SiO2 on Si(001) (model 2), Si atom (bonded to 1 H at 1.71 Å and 4 Si at 2.33 to 2.51 Å; bonded to the added H; 8.1 Å into the Si from the interface) at interstitial H (charge -1; 9.1 Å into the Si from the interface) in a stack by PBEsol ΔSCF on HSE06 geometries (remark: atoms' shifts narrowly missed their lab check; one small model of the interface; the frozen core made Si's shifts 12% too large in test molecules) => Si 2p binding energy shift with respect to the average in the interior of defect-free silicon -0.43 eV, initial-state part of ΔE_B(Si 2p) w.r.t. the mean E_B of interior sites in the Si with the defect absent -0.45 eV, Si 2p XPS shift, screening part (ref. average peak position inside defect-free silicon) 0.02 eV